r2SCAN predicts that the Mg-Zr-Ni compound Mg₂ZrNi₉ (R3̄m) has a maximum ρλ over the transport axes of 15.4 ×10⁻¹⁶ Ω m² and a spin polarisation of the current of 20 %. r2SCAN gives the Mn-Ni-Al compound Mn₂Ni₉Al (P4/mmm) a ⟨q_Bader⟩(Mn) of 0.68 e, a ⟨q_Bader⟩(Ni) of -0.38 e and a ⟨q_Bader⟩(Al) of 2.04 e.